First-principles data

When monoclinic In5Te6 (C2/m) is calculated with r2SCAN+rVV10+SOC, the formation energy is -0.40 eV/atom.